Calculated properties

crystal  case  functional  remark  energy to desorb the etch product [eV]
α-AlF3(01-12) at its sixfold site  reaction Al(OH)* + 2 F* → Al vacancy + AlF2(OH)(g) at a top Al atom (originally bonded to 6 F), 1.92 nm² cell  rev-vdW-DF2//r²SCAN+rVV10  not checked against measurements  5.21